DFT results

Calculations on the substitutional-interstitial Ru-N pair (Ru on the Mo site) in Mo in No. 229 (supercell of 108 sites, d_pair = 1.93 Å, no host neighbors in common, CN(N–Mo) = 5) with r2SCAN yield a change in relaxation volume upon pair formation of -0.5 Å^3, a maximum host-atom displacement of 0.36 angstrom, a Bader charge on Ru of -0.55 e, a shortest ruthenium-molybdenum distance of 2.58 angstrom, a displacement of Ru from the ideal lattice site of 0.40 angstrom and a Bader charge on N of -1.43 e.

Calculations on a pair of boron and nitrogen interstitials in Ru in No. 194 (supercell of 96 sites, d(B–N) = 2.70 Å, 2 host neighbors in common, CN(B–Ru) = 6, CN(N–Ru) = 6) with r2SCAN yield a change in relaxation volume upon pair formation of -0.2 Å^3, a maximum host-atom displacement of 0.21 angstrom, a Bader charge on B of -0.03 e, a shortest boron-ruthenium distance of 2.02 angstrom, a Bader charge on N of -1.08 e and a shortest nitrogen-ruthenium distance of 2.00 angstrom.